{"formula": "dissociation of adsorbed HCHO into CH2* and O* on Ru(0001) bearing 2.9 trimethylenemethane per nm²", "case": "1.02 nm² cell, tmm: trimethylenemethane", "xc": "harmonic transition-state theory on r2SCAN+rVV10//rev-vdW-DF2", "remark": "the same calculation in rev-vdW-DF2 missed its lab check on clean surfaces' barriers", "log10 of the forward rate constant in s⁻¹ (200 °C)": 0.6, "log10 of the forward rate constant in s⁻¹ (300 °C)": 2.8, "log10 of the forward rate constant in s⁻¹ (400 °C)": 4.4, "log10 of the backward rate constant in s⁻¹ (300 °C, per site at unit coverages)": -5.9}
{"formula": "reaction Al(CH3CH(CH2)CH3)I* → AlI* + CH3CH(CH2)CH3* on Al/Cu-terminated θ-CuAl2(101)", "xc": "harmonic transition-state theory on optB88-vdW//rev-vdW-DF2", "remark": "the same calculation in rev-vdW-DF2 missed its lab check on barriers", "log10 of the forward rate constant in s⁻¹ (200 °C)": 3.1, "log10 of the forward rate constant in s⁻¹ (300 °C)": 4.8, "log10 of the forward rate constant in s⁻¹ (400 °C)": 5.9, "log10 of the backward rate constant in s⁻¹ (300 °C, per site at unit coverages)": 6.7}
{"formula": "c-[CH2CH2CHCHCH2CHCHCH]* + O* → c-[CCH2CH2CHCHCHCH2CH]* + OH* on Ir(100)", "xc": "harmonic transition-state theory on RPBE//rev-vdW-DF2", "log10 of the forward rate constant in s⁻¹ (200 °C, per site at unit coverages)": 5.9, "log10 of the forward rate constant in s⁻¹ (300 °C, per site at unit coverages)": 7.1, "log10 of the forward rate constant in s⁻¹ (400 °C, per site at unit coverages)": 7.9, "log10 of the backward rate constant in s⁻¹ (300 °C, per site at unit coverages)": 5.6}
{"formula": "reaction Zr(CH3CH(CH2)CH3)F3* + H* → ZrF3* + CH3CH(CH3)CH3* on Al-terminated D023-ZrAl3(110)", "xc": "harmonic transition-state theory on rev-vdW-DF2", "remark": "this method missed its lab check on barriers", "log10 of the forward rate constant in s⁻¹ (200 °C, per site at unit coverages)": 0.0, "log10 of the forward rate constant in s⁻¹ (300 °C, per site at unit coverages)": 2.6, "log10 of the forward rate constant in s⁻¹ (400 °C, per site at unit coverages)": 4.4, "log10 of the backward rate constant in s⁻¹ (300 °C, per site at unit coverages)": 4.1}